Calculated properties

At the r2SCAN level, a neutral Bi vacancy (V_Bi) (site 1 of 4) in Ca4Ni3Bi8 [P-4m2] (30 atoms per supercell, pure elements as reference) (remark: doubtful: the cells may differ in a second way, such as a distortion that only some of them made, so their differences needn't come from the stated change) shows a defect formation enthalpy ΔHf of 0.64 eV.
According to HSE06, germanium-III has a calculated band-gap energy of 0.97 eV.